## NbWSi in #62
PBE results
D_calc: 10.74 g/cc
E_compound − E_competing phases: 24 meV/atom
E_coh per atom: 7.06 eV atom⁻¹
total DOS at the Fermi energy: 0.64 per eV per atom

## Ca4FeO5 in #12
PBE+U results
D_calc: 3.68 g/cc

## Ni2BeSi2 in #156
r2SCAN results
D_calc: 5.35 g/cc
E_compound − E_competing phases: 48 meV/atom
E_coh per atom: 4.91 eV atom⁻¹
total DOS at the Fermi energy: 0.22 per eV per atom

## Ti3Ta5V16 in #215
r2SCAN results
D_calc: 8.68 g/cc
E_coh per atom: 5.39 eV atom⁻¹
total DOS at the Fermi energy: 1.78 per eV per atom

## V2O2(OH)3 in Cm
r2SCAN+U+rVV10 results
D_calc: 3.61 g/cc
E_compound − E_competing phases: 15 meV/atom
lab value: V2O2(OH)3 (haggite, C2/m): density 3.53 g/cm³

## BaSnB2Se6 in #148
r2SCAN+rVV10 results
D_calc: 4.50 g/cc
E_compound − E_competing phases: 140 meV/atom
E_coh per atom: 4.05 eV atom⁻¹

## EuPd2Sb in #225
r2SCAN results
D_calc: 9.96 g/cc
E_coh per atom: 3.95 eV atom⁻¹
total DOS at the Fermi energy: 1.20 per eV per atom

## Mo3O8 in #65
r2SCAN+U results
D_calc: 4.68 g/cc
E_compound − E_competing phases: 52 meV/atom
total DOS at the Fermi energy: 0.17 per eV per atom

## V2CrReB4 in #25
PBE results
D_calc: 8.72 g/cc
E_coh per atom: 6.60 eV atom⁻¹
total DOS at the Fermi energy: 0.56 per eV per atom

## PbU2O4Cl4 in #12
r2SCAN+rVV10 results
D_calc: 6.16 g/cc
E_compound − E_competing phases: 26 meV/atom
E_coh per atom: 5.51 eV atom⁻¹

## antifluorite lithium polonide
r2SCAN+rVV10 results
D_calc: 4.97 g/cc
E_compound − E_competing phases: -221 meV/atom
E_coh per atom: 2.88 eV atom⁻¹

## bromosilane in #36
rev-vdW-DF2 results
D_calc: 2.14 g/cc
E_compound − E_competing phases: 4 meV/atom

## K2PdP2 in Cmcm, no spin
r2SCAN results
D_calc: 3.03 g/cc
E_coh per atom: 2.94 eV atom⁻¹
total DOS at the Fermi energy: 0.58 per eV per atom
lab value: K2PdP2 (K2PdAs2 type, Cmcm): density 3.142 g/cm³ (X-ray)

## EuRu2P2 in #139
r2SCAN+rVV10 results
D_calc: 8.18 g/cc
E_coh per atom: 5.66 eV atom⁻¹
total DOS at the Fermi energy: 0.44 per eV per atom

## Cs2CdBr4 in Fd-3m
PBE results
D_calc: 3.52 g/cc
E_compound − E_competing phases: 62 meV/atom
E_coh per atom: 2.49 eV atom⁻¹

## CsTbCdTe3 in Cmcm
PBE results
D_calc: 5.54 g/cc
E_compound − E_competing phases: -16 meV/atom
lab value: density 5.883 g/cm³ (orthorhombic, calculated from X-ray cell)